Calculated properties

When Mn4N (Pm-3m) at ambient pressure is measured, the saturation moment per atom is 0.2 μB (0 K).
Q: What does HSE06 give for antiperovskite Mn4N (space group Pm-3m) (at 6 GPa)?
A: The net magnetic moment μ is 3.1 μB per atom.

Task: estimate the BLYP result for Co2LaGeP (space group I4mm).
Answer: net magnetic moment μ 0.3 μB per atom

Q: What does TM give for Mn2SnSe4 (space group Cmmm)?
A: The net magnetic moment μ is 0.0 μB per atom.

Q: What does r2SCAN give for Fe4Y2SiGe3 (space group Amm2) (remark: doubtful: it relaxed to a cell whose proportions differ from the given one's by over 8%)?
A: The net magnetic moment μ is 1.0 μB per atom.

Q: What does mTASK give for GdOF (space group R-3m)?
A: The net magnetic moment μ is 2.3 μB per atom.

Q: What does revTPSS give for C15 Co2Ta?
A: The net magnetic moment μ is 0.2 μB per atom.

Q: What does HSE12s give for MnPtNi4 (space group Cmmm)?
A: The net magnetic moment μ is 1.4 μB per atom.

Q: What does r²SCAN+rVV10 give for NiAlMo2 (space group Cmmm)?
A: The net magnetic moment μ is 0.1 μB per atom.

Task: estimate the HSE06 result for SnIr2MnSc2 (space group P-3m1).
Answer: net magnetic moment μ 0.8 μB per atom

Q: What does rMS-RPBEl give for Ag2IrTi (space group P4/mmm)?
A: The net magnetic moment μ is 0.2 μB per atom.

Q: What does LDA (VWN) give for Co2Ti2Dy (space group I4/mmm)?
A: The net magnetic moment μ is 1.0 μB per atom.

As measured, unstrained Pt3V (Cu3Au type, Pm-3m) has a saturation moment per atom of 0.0253 μB (atomically ordered).
Task: estimate the GAM result for Cu3Au-type Pt3V (uniaxial strain ∥ [001]: -1.5%).
Answer: net magnetic moment μ 0.3 μB per atom

Task: estimate the HSE06 result for Hg2Mn2SeTe3 (space group P3m1) (remark: not the ground state).
Answer: net magnetic moment μ 1.2 μB per atom

Task: estimate the LDA+U result for NiCoF2Br2 (space group Pm).
Answer: net magnetic moment μ 0.8 μB per atom

Q: What does LAK give for iron tetranitride (space group P-1)?
A: The net magnetic moment μ is 0.0 μB per atom.

Q: What does PBEsol give for Mn6CoMg3O16 (space group P3m1) (remark: not the ground state)?
A: The net magnetic moment μ is 0.8 μB per atom.

Q: What does revTPSS give for Mo2Ta2Se5Te3 (space group P3m1)?
A: The net magnetic moment μ is 0.0 μB per atom.

Task: estimate the HSE06 result for GaGd3O (space group Pm-3m) (remark: not the ground state).
Answer: net magnetic moment μ 4.5 μB per atom

Task: estimate the PBEsol result for D019 Co3W (space group P6_3/mmc) (-3% biaxial strain parallel to (0001)).
Answer: net magnetic moment μ 0.1 μB per atom

Task: estimate the r2SCAN result for CoTi2Si (space group F-43m) (in the Ti2CoGa lattice).
Answer: net magnetic moment μ 0.8 μB per atom

Task: estimate the vdW-DF2 result for PtPd2MnO6 (space group Cmmm).
Answer: net magnetic moment μ 0.4 μB per atom

In experiments on Ni0.75Au0.25 (alloy, Fm-3m), the saturation moment per atom is 0.32 μB (quenched solid solution, from saturation magnetisation extrapolated to 0 K).
Q: What does r²SCAN+SOC give for AuNi3 (space group Pm-3m)?
A: The net magnetic moment μ is 0.5 μB per atom.

Task: estimate the r2SCAN result for SnMnF6 (space group P-1) (remark: not the ground state).
Answer: net magnetic moment μ 0.6 μB per atom

Task: estimate the rVV10 result for copper metasilicate (space group Pmma) (uniaxial strain ∥ [010]: +1.5%) (remark: not the ground state).
Answer: net magnetic moment μ 0.2 μB per atom

Q: What does LDA give for InPbCrF6 (space group P3)?
A: The net magnetic moment μ is 0.3 μB per atom.

Q: What does r²SCAN+SOC give for Ca2LaRuO6 (space group P-1) (remark: not the ground state)?
A: The net magnetic moment μ is 0.3 μB per atom.

Task: estimate the r²SCAN+D3(BJ) result for MgVI4 (space group R-3m).
Answer: net magnetic moment μ 0.5 μB per atom

Task: estimate the HSE06+D3(BJ) result for NdHI2 (space group P63/mmc) (+2.25% shear strain between [11-20] and [0001]).
Answer: net magnetic moment μ 0.8 μB per atom

Task: estimate the r2SCAN result for Co2Ni3Ag (space group P4/mmm).
Answer: net magnetic moment μ 1.0 μB per atom

Task: estimate the WC result for Co2Sc3Mg (space group P4/mmm).
Answer: net magnetic moment μ 0.1 μB per atom

Task: estimate the r²SCAN-L result for RhFr2F5 (space group P4/mmm) (-3% biaxial strain parallel to (001)).
Answer: net magnetic moment μ 0.0 μB per atom

Task: estimate the PBEsol+SOC result for Sn3CoMn2 (space group Cmmm) (remark: doubtful: the result may owe much to the strain of another method's geometry).
Answer: net magnetic moment μ 0.9 μB per atom